Computed values

[DFT (r2SCAN)] beta-Si3N4 (P63/m), Zr on Si's site, net spin 1 μB at charge -1 and 0 μB at charge -2 (remark: such values missed their lab check): 0 K emission peak width (FWHM) for capture of a VBM hole by the -2 charge state = 0.72 eV
[hybrid DFT (HSE06)] beta-Ga2O3 (C2/m), C on O's site, on the O site with 3 Ga neighbours at a mean 1.91 Å, net spin 1 μB at charge +3 and 0 μB at charge +2, in a metastable form at charge +2 (remark: it has rearranged away from the named sites; one charge is never the lowest (negative U); the host also self-traps holes; such values missed their lab check): 0 K emission peak width (FWHM) for capture of a VBM hole by the +2 charge state = 0.53 eV
[hybrid DFT (HSE06)] hexagonal lanthanum oxide (P-3m1, No. 164), Mn_La, net spin 2 μB at charge +4 and 1 μB at charge +3 (remark: the spin is unsure; may be a broken-symmetry spin state; such values missed their lab check): emission linewidth at 0 K for electron capture by the +4 charge state = 0.45 eV
[hybrid DFT (HSE06)] monoclinic HfO2 (P21/c), interstitial Li, net spin 1 μB at charge 0 and 0 μB at charge -1 (remark: one charge is never the lowest (negative U); the host also self-traps holes; such values missed their lab check): 0 K emission peak width (FWHM) for capture of a VBM hole by the -1 charge state = 0.48 eV
[hybrid DFT (HSE06)] monoclinic HZO (Pc, No. 7), Mn_Hf, net spin 2 μB at charge +1 and 3 μB at charge 0 (remark: the spin is unsure; may be a broken-symmetry spin state; such values missed their lab check): emission linewidth at 0 K for electron capture by the +1 charge state = 0.51 eV
[hybrid DFT (HSE06)] c-silicon, Ta_i, net spin 3 μB at charge +2 and 2 μB at charge +1 (remark: the spin is unsure; such values missed their lab check): emission linewidth at 0 K for electron capture by the +2 charge state = 0.11 eV, 0 K emission peak width (FWHM) for capture of a VBM hole by the +1 charge state = 0.11 eV
[DFT (r2SCAN)] 4H-SiC (P63mc), F on C's site next to a vacancy of Si, on the hexagonal site of Si and the quasi-cubic site of C, net spin 1 μB at charge +2 and 2 μB at charge +1 (remark: may be a broken-symmetry spin state; such values missed their lab check): emission linewidth at 0 K for electron capture by the +2 charge state = 0.33 eV
[HISS] InGaZnO4 (P2/m), vacancy of In, with its cations ordered, on the In site with 6 O neighbours at a mean 2.19 Å, net spin 1 μB at charge 0 and 2 μB at charge -1, in a metastable form at charge 0 (remark: may be a broken-symmetry spin state; one charge is never the lowest (negative U); such values missed their lab check): emission linewidth at 0 K for electron capture by the 0 charge state = 0.53 eV
[HISS] alpha-alumina (R-3c, No. 167), Fe_Al, net spin 4 μB at charge +1 and 5 μB at charge 0, in a metastable form at charge +1 (remark: such values missed their lab check): emission linewidth at 0 K for electron capture by the +1 charge state = 0.83 eV
[DD-r²SCAN] wurtzite gallium nitride (P63mc, No. 186), Ge_N, net spin 3 μB at charge +2 and 2 μB at charge +1, in a metastable form at charge +1 (remark: such values missed their lab check): 0 K emission peak width (FWHM) for capture of a VBM hole by the +1 charge state = 0.37 eV
[DFT (r2SCAN)] α-quartz SiO2 (P3221), Fe on Si's site, net spin 5 μB at charge -1 and 4 μB at charge -2 (remark: such values missed their lab check): 0 K emission peak width (FWHM) for capture of a VBM hole by the -2 charge state = 0.62 eV
[DD-r²SCAN] monoclinic zirconia (P21/c, No. 14), Te_O, on the O site with 3 Zr neighbours at a mean 2.09 Å, net spin 0 μB at charge 0 and 1 μB at charge -1 (remark: the host also self-traps holes; such values missed their lab check): 0 K emission peak width (FWHM) for capture of a VBM hole by the -1 charge state = 0.52 eV
[HISS] zincblende SiGe, N_Si, an ordered alloy, net spin 0 μB at charge +1 and 1 μB at charge 0 (remark: such values missed their lab check): emission linewidth at 0 K for electron capture by the +1 charge state = 0.08 eV, 0 K emission peak width (FWHM) for capture of a VBM hole by the 0 charge state = 0.08 eV
[hybrid DFT (HSE06)] bixbyite indium oxide, Mo_In, on the In site with 6 O neighbours at a mean 2.19 Å, net spin 0 μB at charge +3 and 1 μB at charge +2 (remark: the host also self-traps holes; such values missed their lab check): 0 K emission peak width (FWHM) for capture of a VBM hole by the +2 charge state = 0.47 eV
[DD-r²SCAN] diamond-cubic germanium (Fd-3m, No. 227), V_Ge, net spin 2 μB at charge -2 and 1 μB at charge -3 (remark: the spin is unsure; such values missed their lab check): 0 K emission peak width (FWHM) for capture of a VBM hole by the -3 charge state = 0.04 eV
[HISS] zincblende gallium arsenide (F-43m, No. 216), V_Ga, net spin 3 μB at charge 0 and 2 μB at charge -1 (remark: the spin is unsure; such values missed their lab check): emission linewidth at 0 K for electron capture by the 0 charge state = 0.15 eV, 0 K emission peak width (FWHM) for capture of a VBM hole by the -1 charge state = 0.11 eV
[HISS] zinc-blende InP (F-43m), Ga on P's site, net spin 0 μB at charge +4 and 1 μB at charge +3, in a metastable form at charge +3 (remark: it has rearranged away from the named sites; one charge is never the lowest (negative U); such values missed their lab check): emission linewidth at 0 K for electron capture by the +4 charge state = 0.10 eV